Zn8Se7S (F-43m) by r2SCANh (remark: without LO-TO splitting) => highest phonon wavenumber at q = 0 (without LO–TO splitting) 281 cm^-1
NpWO₆ (P4) by r2SCAN+U (remark: without LO-TO splitting) => highest phonon wavenumber at q = 0 (without LO–TO splitting) 924 cm^-1
MnVO3 (Cc) by r2SCAN+U (remark: without LO-TO splitting) => highest phonon wavenumber at q = 0 (without LO–TO splitting) 731 cm^-1
CsAgZnTiS₄ (P2) by HSEsol (remark: without LO-TO splitting) => highest phonon wavenumber at q = 0 (without LO–TO splitting) 456 cm^-1
La₂CuSbSe₅ (Pnma) by r2SCAN+rVV10 (remark: without LO-TO splitting) => highest phonon wavenumber at q = 0 (without LO–TO splitting) 240 cm^-1
zinc orthosilicate (Zn₂SiO₄) (I4̄2m) by DFT-r2SCAN (remark: without LO-TO splitting) => highest phonon wavenumber at q = 0 (without LO–TO splitting) 911 cm^-1
Ti₂WO₇ (C2/m) by r2SCAN+U (remark: without LO-TO splitting) => highest phonon wavenumber at q = 0 (without LO–TO splitting) 1065 cm^-1
BiAsO3 (P21/c) by r2SCAN+D4 (remark: without LO-TO splitting) => highest phonon wavenumber at q = 0 (without LO–TO splitting) 742 cm^-1